Computed values

According to r2SCAN on r2SCAN+rVV10 geometries, intact adsorbed MeSO3H on Ru(0001) with a quarter monolayer of atomic oxygen adsorbed at hcp hollows in a (2×2) arrangement (coverage 0.99 per nm²) (remark: at best metastable, as a reacted form is lower) has a work function with the adsorbate of 5.18 eV.